Simulation summary

Compound; System; Method; Remark; Result
the reaction CH3C* → CH2C* + H* on Mo/Si-terminated tetragonal MoSi2(110); -; r²SCAN+rVV10//rev-vdW-DF2; the same calculation in rev-vdW-DF2 missed its lab check; intrinsic activation energy of the surface step, from the adsorbed reactant 0.54 eV
AlHF2* → AlHF* + F* on Al/Co-terminated CoAl(110); -; optB88-vdW//rev-vdW-DF2; the same calculation in rev-vdW-DF2 missed its lab check; "intrinsic activation energy of the surface step, from the adsorbed reactant 0.73 eV; saddle-point energy with respect to the gaseous reactant -1.87 eV"
surface reaction CCCCC_ads → CCC_ads + C2_ads on NiSi2(111), Si termination; -; r²SCAN+rVV10//rev-vdW-DF2; "the same calculation in rev-vdW-DF2 missed its lab check; the surface itself rearranges"; intrinsic activation energy of the surface step, from the adsorbed reactant 1.35 eV
the reaction Ru(dmbd)(CO)3* → Ru(dmbd)(CO)2* + CO* on Ru(0001) precovered with 7.5 NH per nm²; 1.59 nm² cell, dmbd: 2,3-dimethylbutadiene; optB88-vdW//rev-vdW-DF2; the same calculation in rev-vdW-DF2 missed its lab check on clean surfaces' barriers; "intrinsic activation energy of the surface step, from the adsorbed reactant 0.15 eV; saddle-point energy with respect to the gaseous reactant -2.59 eV; TS energy shift, covered minus clean surface, gas-referenced 0.77 eV"
surface reaction MoO2(NH)(ads) → MoO2N(ads) + H(ads) on the Mo/N-terminated (001) plane of β-Mo2N; -; r²SCAN+rVV10//rev-vdW-DF2; the same calculation in rev-vdW-DF2 missed its lab check; intrinsic activation energy of the surface step, from the adsorbed reactant 1.31 eV
surface reaction CHOH_ads → CH_ads + OH_ads on Al3Ta(110), Al termination; -; rev-vdW-DF2; this method missed its lab check; intrinsic activation energy of the surface step, from the adsorbed reactant 0.05 eV
the reaction O3* → O2* + O* on Rh(111) precovered with 9.9 O per nm²; 1.01 nm² cell; RPBE//rev-vdW-DF2; "the layer rearranges into a higher form than its reference, and a lower one may exist; it may split as it lands; the saddle has no imaginary mode on a rigid slab; the search may have missed a lower arrangement of the layer"; intrinsic activation energy of the surface step, from the adsorbed reactant 0.13 eV
the reaction SiFCH3* → SiCH3* + F* on Si-terminated IrSi(011) (axes b < a < c); -; r²SCAN+rVV10//rev-vdW-DF2; the same calculation in rev-vdW-DF2 missed its lab check; intrinsic activation energy of the surface step, from the adsorbed reactant 0.48 eV
Rh(C2H5)F2* → RhF2* + C2H5* on Al/Rh-terminated RhAl(110); -; RPBE//rev-vdW-DF2; -; intrinsic activation energy of the surface step, from the adsorbed reactant 1.45 eV
the reaction Ta(HCl)(NH2)Cl2* → Ta(NH2)Cl2* + HCl* on N-terminated ε-TaN(10-11); -; r²SCAN+rVV10//rev-vdW-DF2; "the same calculation in rev-vdW-DF2 missed its lab check; a reactant or product has no intact minimum"; intrinsic activation energy of the surface step, from the adsorbed reactant 0.17 eV
dissociation of SiHBr* into SiH* and Br* on the Si-terminated TiSi(210) surface (lattice parameters b < c < a); -; r²SCAN+rVV10//rev-vdW-DF2; the same calculation in rev-vdW-DF2 missed its lab check; intrinsic activation energy of the surface step, from the adsorbed reactant 0.23 eV
SiCl2I2* → SiClI2* + Cl* on Ni/Si-terminated NiSi(111); -; optB88-vdW//rev-vdW-DF2; "the same calculation in rev-vdW-DF2 missed its lab check; a lower path, on which other bonds change too, may exist; only an estimate, as no saddle converged"; "intrinsic activation energy of the surface step, from the adsorbed reactant 0.49 eV; saddle-point energy with respect to the gaseous reactant -0.28 eV"
the reaction AlClF* → AlF* + Cl* on Al-terminated γ-TiAl(110); -; optB88-vdW//rev-vdW-DF2; the same calculation in rev-vdW-DF2 missed its lab check; intrinsic activation energy of the surface step, from the adsorbed reactant 0.47 eV
elementary step cyclo[CH2CH2CH2CH2CH2CH2]_ads → cyclo[CH2CH2CH2CH2CH2CH]_ads + H_ads at the Si-terminated Mo3Si(110) surface; -; r²SCAN+rVV10//rev-vdW-DF2; "the same calculation in rev-vdW-DF2 missed its lab check; the barrier may be too low, as DFT didn't follow the whole path"; "intrinsic activation energy of the surface step, from the adsorbed reactant 1.36 eV; saddle-point energy with respect to the gaseous reactant 0.80 eV"
COH* → CO* + H* on Al/Ir-terminated IrAl(110); -; rev-vdW-DF2; "this method missed its lab check; the saddle is mainly another motion than the bond's breaking"; intrinsic activation energy of the surface step, from the adsorbed reactant 0.83 eV
CH3C(CH2)C(CH2)CH2(a) → CH3C(CH)C(CH2)CH2(a) + H(a) on the Al-terminated (100) face of RuAl; -; rev-vdW-DF2; this method missed its lab check; intrinsic activation energy of the surface step, from the adsorbed reactant 1.29 eV
the reaction CHCHCO* → CCHCO* + H* on Ni(111); -; RPBE//rev-vdW-DF2; -; intrinsic activation energy of the surface step, from the adsorbed reactant 0.76 eV
decomposition of surface-bound CHNH2 to surface-bound CHNH and hydrogen adatom on Mo(111); -; RPBE//rev-vdW-DF2; -; intrinsic activation energy of the surface step, from the adsorbed reactant 0.84 eV
the reaction CH3NCH* → CH3N* + CH* on Al-terminated θ-CuAl2(001); -; rev-vdW-DF2; this method missed its lab check; intrinsic activation energy of the surface step, from the adsorbed reactant 1.10 eV
decomposition of surface-bound SiFCH3 to surface-bound SiCH3 and fluorine adatom on Ir(111); -; RPBE//rev-vdW-DF2; -; intrinsic activation energy of the surface step, from the adsorbed reactant 1.13 eV
reaction CpH* → (Cp)* + H* on Ni-terminated δ-Ni2Si(100) (axes b < a < c); -; RPBE//rev-vdW-DF2; -; "intrinsic activation energy of the surface step, from the adsorbed reactant 1.17 eV; saddle-point energy with respect to the gaseous reactant 0.18 eV"
decomposition of surface-bound C2H4 to 2 surface-bound CH2 fragments on the W(110) facet; -; optB88-vdW//rev-vdW-DF2; the same calculation in rev-vdW-DF2 missed its lab check; "intrinsic activation energy of the surface step, from the adsorbed reactant 0.82 eV; saddle-point energy with respect to the gaseous reactant -0.89 eV"
PF* → F* + P* step on Si-terminated RhSi(011), a MnP-type structure indexed with b < a < c; -; optB88-vdW//rev-vdW-DF2; the same calculation in rev-vdW-DF2 missed its lab check; intrinsic activation energy of the surface step, from the adsorbed reactant 0.36 eV
the reaction SiFCH3* → CH3* + SiF* on Co/Si-terminated CoSi(100); -; rev-vdW-DF2; this method missed its lab check; intrinsic activation energy of the surface step, from the adsorbed reactant 0.87 eV